First-principles data

WC gives CdPbSnSe2Te in Imm2 a computed band gap of 0.00 eV.

optPBE-vdW predicts that InScSeTe2 in R-3m (same cell size and shape as BiScSeTe2) has a computed band gap of 0.19 eV.

rev-vdW-DF2 gives As2Se3 in P-3m1 (+0.8% biaxial strain in the (0001) plane) a computed band gap of 0.34 eV. As measured, unstrained As2Se3 (amorphous) has an optical gap of 1.77 eV.

B3LYP+SOC predicts that stannite Cu2CdSiTe4 in I-42m (+1% isotropic strain within the (001) plane) has a computed band gap of 1.09 eV.

HSE06 hybrid DFT predicts that CrGe in P213 (+1.5% isotropic strain within the (001) plane) has a computed band gap of 0.00 eV.

HSE06 hybrid DFT predicts that In2SiBi2 in C2/m has a computed band gap of 0.00 eV.

HSE06 hybrid DFT gives NiCo2Al3 in P4/mmm a computed band gap of 0.00 eV.

DFT-LDA predicts that full-Heusler MnRu2Sn (remark: not the ground state) has a computed band gap of 0.00 eV.

HSE06 hybrid DFT gives Tl3NbO4 in Imm2 (under 6 GPa) a computed band gap of 2.62 eV.

HSE06 hybrid DFT gives RbCdInBr6 in P312 a computed band gap of 3.86 eV.

rev-vdW-DF2 gives ZnWO4 in P2/c a computed band gap of 2.81 eV.

DD-r²SCANH gives TeAsCl in P3m1 a computed band gap of 1.81 eV.

r2SCAN meta-GGA predicts that In2Al3As2Sb3 in R3m (-4.5% isotropic strain within the (0001) plane) has a computed band gap of 0.65 eV.

HISS gives CuPbBi in F-43m (under 3 GPa) a computed band gap of 0.00 eV.

HSE06 hybrid DFT predicts that Sc3ZnAl3Si2 in P-62m has a computed band gap of 0.00 eV.

r²SCAN+SOC predicts that NiPTe in P3m1 has a computed band gap of 0.00 eV.